Compound & System & Functional & I-C separation at the saddle point (bond broken in the reaction) [angstrom] & Lower bound on ν‡, the imaginary frequency at the saddle point [cm-1] \\
\hline
bare Si(111), with adatoms and rest atoms (2×2) & etch step CF3I(g) → CF3 (on 1 Si) + I (on 1 Si) (CF3I breaking its C-I bond), 1.54 nm² cell & r2SCAN+rVV10 & 2.68 & 162 \\
clean SrO-terminated (001) surface of tetragonal SrTiO3 & etch step CF3I(g) → CF3 (on 1 O and 2 Sr) + I (on 2 Sr), with the surface's Ti-O, Sr-O and Sr-O parted (CF3I breaking its C-I bond), cell area 1.21 nm² & r2SCAN+rVV10 & 2.52 & 285 \\